Computed values

Q: What does PET-MAD-S 1.6 (machine-learned potential) give for SeMoO6 (space group P4/mmm)?
A: The elastic constant C44 is 86.89 GPa.